Calculated properties

Compound & Symmetry & System & Functional & Result \\
\hline
Cu2HgSnSeS3 & Cm & temperature: 300 & Boltzmann equation in PBEsol & average phonon linewidth-to-frequency ratio at 300 K from the Boltzmann transport equation with PBEsol 3.13 %; relative contribution of phonon coherences to the lattice thermal conductivity at 300 K (BTE, PBEsol) 3.86 % \\
tetragonal Ag₂GaBSe₄ & I4̄, tetragonal & gap: HSE06, wavelength: 193, period: 100, width: 30, height: 300 & Meep, on r²SCAN with the gap of HSE06 & wire-grid polarisation extinction ratio for 193 nm light 57.4 dB; transmission of the wire grid at 193 nm 8 % \\
rhombohedral BiScS₃ & R3c, rhombohedral & - & strained cells' levels (r²SCAN, without spin-orbit coupling) & electron DP constant 1.4 eV \\
monoclinic Na₂CuFeO₄ & P2/m, monoclinic & gap: HSE06, wavelength: 365, period: 100, width: 30, height: 150 & Meep, on r²SCAN+U & wire-grid polarisation extinction ratio for 365 nm light 11.6 dB; transmission of the wire grid at 365 nm 71 % \\
monoclinic GaPSe₂S₂ & C2, monoclinic & - & HSE06 hybrid DFT & calculated band-gap energy 2.64 eV \\
monoclinic LiTaSe₃ & C2, monoclinic & - & r²SCAN+rVV10 & mass density 6.23 g/cm^3; E_hull (compound itself excluded from the hull) 18 meV/atom; cohesive energy 4.62 eV per atom \\
rhombohedral TaNi₄Al₃ & R3̄m, rhombohedral & (011̄8) surface, non-spin-polarized & r2SCAN meta-GGA & surface energy 1.79 J m⁻² \\
orthorhombic Mg₂BiN & Cmcm, orthorhombic & - & r2SCAN meta-GGA & formation energy -0.55 eV per atom \\